First-principles data

Compound	Symmetry	Case	Theory	Remark	Result
BPSG with an atomic ratio B:P:Si = 3:2:14 (modeled as Si₂₈B₆P₄O₇₅)	-	reaction Si-O + H2S → Si-SH + H-O of one molecule with one Si-O bond, one bond selected for low product energy, r = 1.6 Å, CN(attacked Si) = 4 O, CN(leaving O) = 1 B + 1 Si, angle at the leaving atom 140°	r²SCAN on r²SCAN+rVV10 geometries	the same calculation in r2SCAN+rVV10 missed its lab check on reaction energies; the glass is a bond-switching model	ΔE_rxn (vs. free molecule + empty glass, negative = favourable) 0.40 eV
Rh(111) (clean surface)	-	N atom (bonded to O and Co) of intact adsorbed Co(CO)3(NO), surface coverage 1.01 nm⁻²	r²SCAN ΔSCF on r²SCAN+rVV10 geometries	not checked against measurements; at best metastable, as a reacted form is lower	N 1s BE shift (adsorbate-free surface WF added, ref. N bound to O and Co in Co(CO)₃(NO) gas) -2.99 eV; initial-state part of the N 1s shift (relative to N bonded to O and Co in gaseous Co(CO)3(NO), after adding the adsorbate-free surface's work function) 0.15 eV; final-state (screening) part of the N 1s shift (relative to N bonded to O and Co in gaseous Co(CO)3(NO), after adding the adsorbate-free surface's work function) -3.14 eV
amorphous ternary oxide containing indium and gallium in a mole ratio of 3 to 1	-	In atom (bonded to 6 O at 2.07 to 2.53 Å), defect-free, melt-quenched sample 6	r²SCAN with semicore states	such values missed their lab check, which had only other elements; a learned potential made the glass; the sign means little, as η is near 1	QCC C_Q for In-115 -185 MHz
cubic Y2O3	Ia-3	Al on Y's site next to interstitial H, charge +1, on the Y site with 6 O at 2.25 to 2.33 Å, atom: Al with 4 O at 1.82 to 1.84 Å, part of the defect	r2SCAN meta-GGA	-	ground-state Bader charge of Al 2.47 e
α-quartz SiO2(10-10) with 7.6 vicinal silanols per nm²	-	etch step (*O)SiF3 + HF(g) + H2O(g) → *OH + H2O(g) + SiF4(g) (HF breaking the last Si-O back bond, with H2O as the proton's relay; once the site has reacted with 2 HF), 1.31 nm² cell	HSE06-D3(BJ)//r²SCAN+rVV10 with a CCSD(T) cluster correction	r2SCAN+rVV10 missed its lab check on barriers; a higher saddle may lie on the way; a lower path may exist; the saddle covers only a later part of the step; the saddle covers only part of the step	reverse barrier height measured from the adsorbed product state 1.06 eV
Mo(110) (clean)	-	band of the Mo-O stretch of O bonded to C and Mo (one mode per cell) at the reacting site after the step W(CO)6 → W(CO)5* + CO*, computational cell 1.1 nm² in area	rev-vdW-DF2	such values missed their lab check in r2SCAN+rVV10; the product may have lower forms	ν̃_harm 350 cm-1
Ru(Me-amd)2(CO)2 adsorbed on Ru(0001) precovered with 1.3 Me-amd per nm²	-	1.59 nm² cell, Me-amd: N,N'-dimethylacetamidinate	rev-vdW-DF2	the search may have missed a lower arrangement of the layer	d_max(Ru-C) within the adsorbate 2.16 Å; d_max(C-O) within the adsorbate 1.21 Å
hydroxylated monoclinic HfO2(-111), with 2.3 terminal OH and 2.3 bridging OH per nm²	-	reaction O-H* + AlMeCl2 → O-AlCl2* + CH4 (first ligand exchange), 1.31 nm² cell	rev-vdW-DF2//r²SCAN+rVV10	r2SCAN+rVV10 missed its lab check on barriers; a barrierless path may exist	forward barrier from the adsorbed state 0.78 eV; ΔE‡ relative to separated reactants -1.91 eV; Ea,rev (from adsorbed products) 1.44 eV
ordered In₀.₅Al₀.₅P	P4̄m2	interstitial W atom	r2SCAN meta-GGA	-	net atomic charge of W from Bader analysis, defect charge state +4 0.92 e; net atomic charge of W from Bader analysis, defect charge state +3 0.79 e; net atomic charge of W from Bader analysis, defect charge state +2 0.60 e; net atomic charge of W from Bader analysis, defect charge state +1 0.28 e; net atomic charge of W from Bader analysis, defect charge state 0 0.11 e
amorphous Ga-Zn oxide (Ga:Zn = 2:1)	-	O atom (bonded to 2 Ga and 1 Zn; 3.56 Å from the defect) at an O vacancy with one H 2.6 Å away (charge -1; as H on metal; the missing O was bonded to 3 Ga; the metals nearest to the vacant site are Ga at 1.4 Å, Ga at 1.6 Å, Ga at 2.2 Å, Ga at 3.4 Å and Zn at 3.4 Å)	HSE06 on r²SCAN geometries	such values missed their lab check; a learned potential made the glass; metals trap two of the electrons	¹⁷O quadrupolar coupling constant C_Q 5.10 MHz
A-La₂O₃	-	Si dopant on a La site, net magnetization 1 μB (q = 0), 0 μB (q = -1), metastable geometry for q = -1	HISS	one charge is never the lowest (negative U); depends on the cell's size; such values missed their lab check	ΔE_rel at q = 0, initial geometry q = -1 0.78 eV; Huang–Rhys factor in charge state 0, starting from the geometry of charge state -1 23; effective phonon energy ħΩ in charge state 0, along the 0/-1 configuration coordinate 26 meV; effective phonon energy ħΩ in charge state -1, along the 0/-1 configuration coordinate 25 meV
one Si atom on a free-standing trigonal prismatic (1H) WS₂ monolayer with one top-plane S atom removed	-	-	RPBE-D3(0) on r²SCAN+rVV10 geometries	barely checked against measurements	atomic binding energy at the strongest binding site (free-atom reference, exothermic positive) 3.49 eV; lowest-energy-site energy relative to adsorption on the pristine layer -2.08 eV
Ga on As's site near the interface of Al2O3 on cation-terminated In0.5Ga0.5As(001)	-	0.7 Å into the In0.5Ga0.5As from interface 2, the lower cation-terminated (001) face of In0.5Ga0.5As against Al2O3, at a site bonded to 2 Ga + 2 In	TASK	one site in one model; includes a wider rearrangement of the stack; not converged with the cell's size; its depth differs with its charge; the same calculation in HSE06 missed its lab check	effective correlation energy U for defect charge q = -1 -0.04 eV
α-AlF3(01-12) at its sixfold site	-	ligand transfer F* + HBr → Br* + HF, which hands Br to a top Al atom (originally bonded to 6 F), 1.92 nm² cell	RPBE//r²SCAN+rVV10	r2SCAN+rVV10 missed its lab check on barriers; a higher saddle may lie on the way; a lower path may exist	activation energy Ea, referenced to the adsorbed state 1.08 eV; energy of the transition state relative to the isolated reactants 0.83 eV; Ea,rev (from the adsorbed products) 1.18 eV; overall barrier including desorption (largest rise from any state to a later one) 1.08 eV
initially clean Al(111) with 10.9 Cl atoms added per nm²	-	recoil ejection of AlCl from the surface, kick along the outward normal to the group fragment of 1 Al and 1 Cl as a whole with ligands that it shared with its neighbours, which has 7 Al-Al and 1 Cl-Al bonds to the surface and whose Al lies 5.66 Å below the highest atom, 0.83 nm² cell at 0 K, one trajectory after a recoil of 3.125 eV	r²SCAN molecular dynamics	-	force pulling the fragment of 1 Al and 1 Cl back (at 17.06 fs) 1.29 eV/Å; force pulling the fragment of 1 Al and 1 Cl back (at 36.17 fs) 1.00 eV/Å; force pulling the fragment of 1 Al and 1 Cl back (at 57.13 fs) 0.80 eV/Å; force pulling the fragment of 1 Al and 1 Cl back (at 81.34 fs) 0.80 eV/Å; force pulling the fragment of 1 Al and 1 Cl back (at 111.74 fs) 0.76 eV/Å; force pulling the fragment of 1 Al and 1 Cl back (at 145.71 fs) 0.57 eV/Å
β-Ga2O3	C2/m	Ge on Ga's site next to Ti on Ga's site, charge +1, spin 1/2, on the Ga site with 4 O at a mean 1.84 Å and the Ga site with 6 O at a mean 2.00 Å, about C1 symmetry, nucleus: Ga with 4 O at 1.83 to 1.87 Å, 3.45 Å from the atom with the most spin	PBEsol on HSE06 geometries	-	⁶⁹Ga nuclear quadrupole coupling eQV_zz/h 16.0 MHz; Voronoi atomic spin population ρ 0.001 electrons